Simulation summary

Compound; Symmetry; System; Theory; Remark; Electron effective mass m* [m_0]; expt.
orthorhombic CsGaTe2; Ama2, No. 40; under +2.25% shear between [100] and [001]; HLE17; -; 1.16; -
tetragonal LiLa2AuO2S2; P-4m2, No. 115; -; LDA; -; 0.33; -
hexagonal tungsten diselenide; P-6m2, No. 187; 2 GPa; LDA; -; 0.48; -
triclinic HfTiMo2O10; P-1, No. 2; [001] axis strained uniaxially by +2.4%; r²SCAN; -; 1.15; -
monoclinic NaGaCr2O8; C2/m, No. 12; +2.4% equibiaxial strain in (100); r²SCAN; -; 2.42; -
Pb2SeTe; -; sheet; vdW-DF3-opt2; doubtful; 0.24; -
cubic neon; Im-3m, No. 229; +3% equibiaxial strain in (001); TASK; -; 0.76; unstrained Ne (solid, Fm-3m): electron mass 0.5 m_e (from Wannier series of Xe impurity, impurity exciton spectra)
KSbF6; Fm-3m; +1% uniaxial strain along [001]; LDA; -; 0.92; -
monoclinic InGaAl6Sb8; Cm, No. 8; -; GGA-PBEsol; -; 0.09; -
orthorhombic InAl4N5; Imm2, No. 44; -; r²SCAN; -; 0.31; -
triclinic Ga2TeSe2; P1, No. 1; +2.4% equibiaxial strain in (001); GGA-PBEsol; -; 0.14; -
tetragonal zirconium oxide; -; under +0.75% shear between [100] and [001]; HSE06; -; 0.79; -
RbIBr2; R-3m; on the lattice of KIBr2; SCAN; -; 0.71; -
monoclinic KRbCd2Sb2Cl12; C2, No. 5; -; LDA; -; 1.07; -
scotlandite (lead(II) sulfite); -; under +1.2% shear between [010] and [100]; LAK; -; 0.69; -
wurtzite cadmium selenide; P63mc, No. 186; [1-100] axis strained uniaxially by +1.2%; OFR2; -; 0.08; unstrained CdSe (P63mc): electron mass 0.13 m_e (mean value)